First-principles data

We ran r2SCAN+U+rVV10 on VI2 (No. 166) and found that its density-of-states mass of conduction electrons is 8.0 m_e, its conduction-band effective DOS at 300 K is 5.7e+20 cm^-3, its splitting between the lowest CB and the next like-spin CB is 0.00 eV, its effective mass (holes) is 4.9 m_e, its m_dh* is 4.5 m_e and its effective density of states for holes at T = 300 K is 2.4e+20 cm^-3.